DFT results

CaSrCl4 (P4/mmm), superlattice, 1/1 stacking
functional: DFT (LDA)
remark: doubtful
hole effective mass (harmonic mean over directions): 0.932 m_e